With vdW-DF3-opt1, we obtain for ordered Mg0.75Cd0.25O (space group P-43m) a V/N of 12.9 Å³ per atom.
With DFT (r2SCAN), we obtain for SrPtP (space group P63/mmc) a V/N of 22.0 Å³ per atom.
With hybrid DFT (HSE06), we obtain for ordered Sc0.75Al0.25N (space group I4/mmm) (-1% biaxial strain in the (001) plane) a V/N of 10.5 Å³ per atom.
With OFR2, we obtain for SnGe3C2 (space group P3m1) a V/N of 16.9 Å³ per atom.
Calculations on ordered Ta1.5Nb0.5Co (space group Fmm2) with DFT (r2SCAN) yield a V/N of 15.3 Å³ per atom.
With MACE-MPA-0 (machine-learned potential), we obtain for Pb2Sn2HgS5 (space group Cm) (+0.75% biaxial strain in the (010) plane) a V/N of 26.7 Å³ per atom.
Calculations on ZnCd4S2Se3 (space group R3m) with DFT (r2SCAN) yield a V/N of 26.2 Å³ per atom.
Calculations on MgSm2Y (space group P4mm) with DFT (PBEsol) yield a V/N of 30.7 Å³ per atom.
Calculations on AgLi2LaP2 (space group P-3m1) with r²SCAN+SOC yield a V/N of 18.2 Å³ per atom.
With DFT (r2SCAN), we obtain for Ga3AlN2As2 (space group Cmm2) a V/N of 16.2 Å³ per atom.
With DFT (PBEsol), we obtain for MgRuO4F (space group C2/m) a V/N of 15.4 Å³ per atom.
Calculations on YAuO2 (space group R-3m) with DFT (r2SCAN) yield a V/N of 16.5 Å³ per atom.